BLYP predicts that Au2HfAl [Fm-3m, cubic] has an atomic volume of 19 A^3/atom.